{"compound": "4H-CSi", "system": "Si self-interstitial (Si_i), 4H polytype, charge +3, spin 1/2, about C3v symmetry, nucleus: C with 5 Si at 1.83 to 2.06 Å, 1.83 Å from the atom with the most spin, mean of 3 alike", "method": "HSE06", "remark": "this charge is never the stable one", "¹³C Fermi contact term a [MHz]": 16.1, "dipolar ¹³C hyperfine coupling constant T (A∥ = a_iso + 2T) [MHz]": 4.10, "spin-up minus spin-down electron count in the atom's Voronoi cell [electrons]": 0.042, "s-orbital spin population in the atom's PAW sphere [electrons]": 0.003, "p-projected spin magnetization within the atom's PAW sphere [electrons]": 0.018}